Calculated properties

| Formula | Symmetry | Method | Result |
|---|---|---|---|
| orthorhombic Mn$_3$NiRh$_4$ | Pmmm | r²SCAN | unscreened Drude plasma frequency ħω_p 4.61 eV; lowest of the three principal unscreened plasma energies 4.12 eV; lowest bulk plasmon energy 22.31 eV; α$_s$ (opaque sample) 33 %; visible light transmittance of a 10 nm film 12 %; width of the hyperbolic region 0.00 eV |
| monoclinic Sc$_2$NiSi | P2$_1$/m | r²SCAN | bulk modulus B 101 GPa |
| SmZnSn | P63/mmc | r²SCAN | closest Zn–Sn contact distance 2.69 angstrom; closest Sm–Zn contact distance 3.00 angstrom; closest Sm–Sn contact distance 3.22 angstrom |
| orthorhombic Cs$_2$KGaAs$_2$ | Ibam | r2SCAN+rVV10 | closest Ga–As contact distance 2.56 angstrom; closest K–As contact distance 3.26 angstrom; closest Cs–As contact distance 3.50 angstrom |